First-principles data

Within rev-vdW-DF2, the reaction CH2NH* → CH2N* + H* on Si-terminated NiSi2(111) (remark: not checked against measurements) is found to have a ΔE of reaction with adsorbates at infinite separation of 0.31 eV.

Within rev-vdW-DF2//r²SCAN+rVV10, HF/α-cristobalite SiO₂(101) with 4.9 NH₂ nm⁻² (molecular adsorption, coverage 0.61 nm⁻²) (remark: not checked against measurements; the surface is metastable, as it has a lower form) is found to have an adsorption energy E_ads (negative = exothermic) of -0.66 eV.

An O atom (of a hydroxyl; neighbours Ga at 1.87 Å (which has 4 O), Ga at 2.05 Å (5 O); H at 0.997 Å; 1.0 Å from the defect) at interstitial H (charge +1; as a hydroxyl; nearest metals Ga at 2.2 Å, Ga at 2.5 Å, Ga at 2.7 Å, In at 2.8 Å and Ga at 3.3 Å) in amorphous multicomponent oxide with In, Ga and Zn cations in a mole ratio of 2:2:1 was studied in r²SCAN ΔSCF (remark: a learned potential made the glass; without the cell's charged background, about 0.2 eV higher per unit of positive charge), where its O 1s core-level shift (CLS) from the mean O binding energy in the pristine film equals 1.30 eV.

Within LAK ΔSCF on r²SCAN geometries, an O atom (neighbours In at 2.04 Å (which has 4 O), In at 2.07 Å (5 O), In at 2.07 Å (5 O); 2.55 Å from the defect) at an O vacancy holding one H (charge +1; as H on metal; the missing O was bonded to 2 In and 1 Ga; nearest metals Ga at 1.8 Å, In at 2.6 Å, In at 2.6 Å, Ga at 2.9 Å and In at 3.6 Å) in amorphous In-Ga mixed oxide with a molar In-to-Ga ratio of 3:1 (remark: not checked against measurements; a learned potential made the glass; without the cell's charged background, about 0.2 eV higher per unit of positive charge) is found to have an O 1s core-level shift (CLS) from the mean O binding energy in the pristine film of 0.13 eV.